According to rev-vdW-DF2, the reaction Ru(Me-amd)* → Ru* + Me-amd* on Ru(10-11) (Me-amd: N,N'-dimethylacetamidinate) (remark: this method puts whole depositions too far uphill) has a reaction energy at infinite separation of the adsorbed species of -0.34 eV.
According to r²SCAN+rVV10//rev-vdW-DF2, cyclo[CCH2CHCHCHCH2CH2CH]* → cyclo[CCHCH2CH2CHCHCHCH]* + H* on Si-terminated IrSi(011) (b < a < c) (remark: not checked against measurements) has a reaction energy at infinite separation of the adsorbed species of -0.09 eV.
According to harmonic transition-state theory on optB88-vdW//rev-vdW-DF2, the reaction CHNH* → HCN* + H* on Al-terminated Al3Ta(110) (remark: the same calculation in rev-vdW-DF2 missed its lab check on barriers) has a log10(kf/s⁻¹) at 200 °C of -1.6, a log10(kf/s⁻¹) at 300 °C of 0.9, a log10(kf/s⁻¹) at 400 °C of 2.7 and a log10 kb (s⁻¹ per site, unit coverages) at 300 °C of 4.3.
According to one-shot HSE06 on r²SCAN+rVV10 orbitals and geometries, a free-standing (112) film of 8 cation layers cut from tetragonal (P42/nmc) HfO2 (indexed on a 3.6 × 3.6 × 5.2 Å cell, 1×2 cell, bare) (remark: not checked against measurements; it may have no barrier to the lower form; only metastable; the k-mesh can miss a band edge) has an electron affinity from the bulk CBM, averaged over both surfaces of 1.56 eV.